Simulation summary

With r2SCAN with HSE06's shift, we obtain for antimony-tellurium-selenium glass (46 at.% Sb, 21 at.% Te and 33 at.% Se) (remark: a learned potential made the glass) a refractive index (1550 nm) of 4.356.